Calculated properties

We ran HSE06 on Ca2ScAlO5 in Ima2, No. 46 and found that its theoretical smallest direct gap is 5.19 eV.

When SrCaSiO4 in Pnma, No. 62 is calculated with HSE06, the theoretical smallest direct gap is 5.83 eV.

When NaDySe2 in R-3m, No. 166 is calculated with HSE06 (remark: 4f levels left out), the theoretical smallest direct gap is 3.65 eV and the theoretical band gap including spin-orbit coupling is 2.45 eV.

We ran HSE06 on GaVO4 in Cmcm, No. 63 and found that its theoretical smallest direct gap is 4.99 eV, its theoretical density is 4.44 g/cm3 and its E_hull (compound itself excluded from the hull) is 9 meV/atom.

We ran HSE06 on ordered Mg0.5Zn0.5BeTe2 in C222_1, No. 20 and found that its theoretical smallest direct gap is 2.69 eV.

When AgInGeS4 in Pnma, No. 62 is calculated with HSE06, the theoretical smallest direct gap is 1.06 eV.

We ran HSE06 on ZnAlAsS in Pmn2_1, No. 31 and found that its theoretical smallest direct gap is 2.59 eV and its theoretical band gap including spin-orbit coupling is 2.54 eV.

We ran HSE06 on ullmannite-type IrSbSe and found that its theoretical smallest direct gap is 2.07 eV.

When LiLaTe2 in R-3m, No. 166 is calculated with HSE06, the theoretical smallest direct gap is 2.62 eV and the theoretical band gap including spin-orbit coupling is 1.38 eV.

When NaAlSiTeSe2S in P1 is calculated with HSE06, the theoretical smallest direct gap is 2.83 eV and the theoretical band gap including spin-orbit coupling is 2.82 eV.

We ran HSE06 on BaGaSbO in P6_3mc, No. 186 and found that its theoretical smallest direct gap is 1.66 eV and its theoretical band gap including spin-orbit coupling is 1.44 eV.

We ran HSE06 on Ag4Zn4Sn3O12 in R3m, No. 160 and found that its theoretical smallest direct gap is 1.00 eV, its theoretical band gap including spin-orbit coupling is 0.93 eV, its theoretical density is 6.29 g/cm3 and its E_hull (compound itself excluded from the hull) is 80 meV/atom.